According to PBE+D3(BJ), BiAsSb₂Se₃Te₃ (space group Pm) has an energy of mixing from Bi2Sb2Se3Te3 and As2Sb2Se3Te3 in the Cm structure of 5.867 meV/atom. According to PET-OMat-S (machine-learned potential), Bi₃AsSb₄Se₆Te₆ (space group Pm) (remark: doubtful: it includes the strain energy of another functional's geometry) has an energy of mixing from Bi2Sb2Se3Te3 and As2Sb2Se3Te3 in the Cm structure of 8.026 meV/atom.